Compound & Symmetry & Case & Theory & Density of states within about 0.4 eV of the Fermi energy [states/eV per atom] \\
\hline
cubic ScCuZnAl & F-43m, cubic & Ti-on-Sc substitution, substituted fraction x = 1/8 & HSE & 0.266 \\
trigonal HfPtTe$_{4}$ & P-3m1, trigonal & neutral Hf on the Te site (next to 3 Hf), calculated in a cell of 24 atoms & HISS & 0.329 \\
tetragonal Ti$_{5}$Ru$_{4}$Ga & P4/mmm, tetragonal & neutral Ru vacancy (site 2 of 2), calculated in a cell of 40 atoms & r2SCAN+rVV10 & 0.448 \\
monoclinic BaMgSnAs$_{2}$ & Cc, monoclinic & - & MS0 & 0.124 \\